Computed values

Within DFT (LDA), the Ge(Si)⁰ defect in ordered CoGe0.25Si0.75 (space group R3, #146) (32-atom cell) is found to have a theoretical electronic gap between occupied and empty levels of 0.000 eV.
The (010) surface of Hg5SeTe4 (space group Cm) (9.1 Å film) was studied in HSEsol, where its electron affinity equals 4.3 eV.
Within DFT-r2SCAN, the (110) surface of NiMnAs (space group F-43m, #216) (4.0 Å film) is found to have a magnetization M of 1.5 μ_B/atom.
The (110) surface of BiIn (space group F-43m, #216) (11.8 Å film) was studied in DFT (LDA), where its electron affinity equals 4.3 eV.
The Va(Sc)⁰ defect (site 2 of 2) in Sc4YN5 (space group R-3m, #166) (30-atom cell, from the pure elements) was studied in DFT-PBEsol, where its defect formation enthalpy ΔHf equals 9.9 eV.
The C(B) defect in T2-V5B2Si (12.5% C) was studied in DFT-PBEsol, where its density of states within about 0.4 eV of the Fermi energy equals 0.412 states/eV per atom.
Within DFT (LDA), ZnSiO3 (space group C2/m) is found to have an E_f of -2.4 eV per atom. In experiments on ZnSiO3 (phase not stated), the formation enthalpy is -1260 kJ/mol (298 K).
Within DFT-PBEsol, the (001) surface of Ti2WGe6 (space group C222) (20.1 Å film) is found to have a theoretical electronic band gap of 0.0 eV.
Ga3Se2S (space group Cm, #8) was studied in PBE+D3(BJ), where its E_f equals -0.6 eV per atom.
Within DFT-r2SCAN, PbScAlSnO6 (space group R3) is found to have a crystal density of 6.805 g/cm^3, a nearest-neighbor distance averaged over all atoms of 2.027 angstrom, a unit-cell edge length a of 5.359 angstrom, a lattice constant c of 14.54 angstrom, an average distance between Al and its 6 nearest neighbours of 1.965 angstrom and an average distance between Sc and its 6 nearest neighbours of 2.151 angstrom.
The (0001) surface of α-quartz BeF2 (space group P3121) (7.0 Å film) was studied in DFT-PBE, where its valence band maximum below the vacuum level equals 8.9 eV.
Within DFT-PBEsol, ordered Sn0.5Si0.5O2 (space group P2_1, #4) is found to have a K0 of 25 GPa.
CrLiF4 (space group P2/m, #10) was studied in DFT-r2SCAN, where its magnetization M equals 0.5 μ_B/atom.
A two-dimensional structure of B3P2N (space group Cmcm, #63) (2 layers) was studied in rev-vdW-DF2, where its valence band maximum below the vacuum level equals 4.7 eV.
Within DFT-PBE, K2HCl (space group R-3m, #166) is found to have an E_f of -1.1 eV per atom.
The (11-20) surface of ordered In0.8Ga0.2P (space group R3m, #160) (4.1 Å film) was studied in HSE06+D3(BJ)-ATM, where its electron affinity equals 3.4 eV.
The Va(I)⁰ defect in a sheet of GeI2 (36-atom cell) was studied in HSEsol, where its theoretical largest spacing between adjacent energy levels near the Fermi level equals 1.566 eV, its theoretical electronic gap between occupied and empty levels equals 0.773 eV, its total magnetization of the cell equals 1 μB and its maximum spin magnetic moment on a single atom equals 0.097 μB.
The (110) surface of rock salt CdS (17.2 Å film) was studied in DFT-r2SCAN, where its electron affinity equals 4.8 eV. Experimentally, CdS (P63mc) has an electron affinity of 4.5 eV (approximate value).
Within r2SCAN+D3(BJ), In6As4SbP (space group Cm, #8) (remark: doubtful: it includes the strain energy of another functional's geometry) is found to have an E_f of -0.3 eV per atom.
Within HSE06@PBE, a two-dimensional structure of GaIn5Te5Se is found to have a theoretical electronic band gap of 1.8 eV.
The Y(Sr) defect in NbTiSr2O6 (space group I4/m, #87) (25% Y) was studied in DFT-PBEsol, where its unit-cell edge length a equals 5.552 angstrom, its lattice constant c equals 7.908 angstrom, its average distance from the impurity site to the 12 nearest atoms equals 2.747 angstrom and its atomic volume change ΔΩ/Ω0 equals -1.247 %.
Within MACE-MPA-0 (machine-learned potential), NiPtRu2 (space group Pmmm, #47) is found to have a GH of 122.7 GPa, a VRH-averaged elastic modulus E of 319.6 GPa, a Poisson's ratio from the Hill-averaged bulk and shear moduli of 0.303, a longitudinal sound velocity vl (polycrystalline) of 5.601 km/s, a polycrystalline transverse sound velocity of 2.979 km/s and a θD^el of 414.2 K.
Within DFT-PBE, Sn2GeC (space group P-4m2) is found to have a density of states within about 0.4 eV of the Fermi energy of 0.214 states/eV per atom and a ΔE_mix vs. F-43m SnC and F-43m SnGe of 243.8 meV atom⁻¹.
The (11-20) surface of Hg2CdS3 (space group P3m1, #156) (8.5 Å film) was studied in AM05, where its valence band maximum below the vacuum level equals 5.7 eV.